Computed values

r2SCAN meta-GGA run on Ba₄Ir₃O₁₀ in #64 (remark: without LO-TO splitting) finished: top optical phonon = 721 cm⁻¹